First-principles data

Task: estimate the r2SCAN-L result for a monoclinic Ag₆Pd₂Mg(0 0 1) slab (No. 12) (film thickness 18.0 Å) (remark: doubtful).
Answer: density of electronic states g(E) within roughly 0.2 eV on either side of the Fermi level 0.258 states/eV per atom

Q: What does WC give for Ag substituting for W (Ag_W) in monoclinic tungsten diphosphide (site fraction 1/12) (remark: doubtful: it includes the strain energy of another functional's geometry)?
A: The substitutional energy is 3.39 eV.